Computed values

VLi$_{3}$Se$_{4}$ (P$\bar{4}$3m, no. 215) by HSE => calculated bandgap energy 2.5 eV
Rh$_{2}$MnTe$_{4}$ (Fd$\bar{3}$m, no. 227) by r2SCAN+rVV10 => calculated bandgap energy 0.5 eV
Ni$_{2}$BiK$_{3}$O$_{6}$ (C2/m, no. 12) by r2SCAN+U => calculated bandgap energy 1.9 eV
C$_{10}$H$_{12}$N$_{4}$O$_{5}$ (P$\bar{1}$, no. 2) by HSE => calculated bandgap energy 5.6 eV
Hg$_{2}$Na$_{2}$PoO$_{6}$ (C2/m, no. 12) by HSE => calculated bandgap energy 2.8 eV
CeAgKBr$_{6}$ (P$\bar{3}$1c, no. 163) by HSE => calculated bandgap energy 1.9 eV
Sn$_{2}$PdRuMg$_{2}$Li$_{2}$ (P$\bar{4}$m2, no. 115) by r²SCAN => calculated bandgap energy 0.0 eV
GeSi3 (P-4m2) by GW (G0W0 from r2SCAN) => calculated bandgap energy 1.1 eV